HSE06+D3 predicts that a sheet of InGa3Se4 in Cm (1 layer) has a cleavage energy of 0.19 J m⁻².
rVV10 gives a sheet of InSb₃S₆ in Cmc2₁ (thickness 1 layer) a cleavage energy of 0.51 J m⁻².
r2SCAN+D3(BJ) gives a sheet of TaMo3S4Se4 in Pm (2 layers) a cleavage energy of 0.49 J m⁻².
r2SCAN+D3(BJ)-ATM gives a sheet of NbMoS₂Se₂ in Cm (thickness 1 layer) a cleavage energy of 0.37 J m⁻².